Computed values

Within PET-OMat-S (machine-learned potential), MoHfSi in P-62m is found to have a mean atomic volume of 16.6 Å³/atom.

Within HSE06, SrAuGe3 in I4mm is found to have a calculated electronic band gap of 0.00 eV.

anti-NiAs-type NbN (+3% uniaxial strain along [11-20], other dimensions held) was studied in optPBE-vdW, where its DOS within ~0.2 eV of EF equals 0.222 states/eV per atom, its mean magnitude of the group velocity on the Fermi surface equals 4.290 10⁵ m/s, its strain energy per atom equals 15.89 meV atom⁻¹ and its σ (uniaxial, tension positive) equals 15.53 GPa.

Within GGA-PBEsol, Cu4BaSb2 in R-3m is found to have a heat of formation of -0.27 eV/atom.

Within r2SCAN+SOC, PdAgZnCd in F-43m is found to have a DOS within ~0.2 eV of EF of 0.297 states/eV per atom and a mean magnitude of the group velocity on the Fermi surface of 12.41 10⁵ m/s.

Within PBEsol+DMFT, Pt4Fe2SeS3 in Cm is found to have a largest long-lived d-shell local moment in the paramagnetic state of 0.486 μ_B, a max. instantaneous d moment of 1.829 μ_B and a quasiparticle mass enhancement 1/Z of 1.334.

Within HSE06, Pb2LiCuS2F2 in P-4m2 (-1.2% biaxial strain in the (001) plane) is found to have a calculated electronic band gap of 2.10 eV.

Within r²SCAN, TaWMo4RuIr in Pmm2 is found to have a mean atomic volume of 15.6 Å³/atom.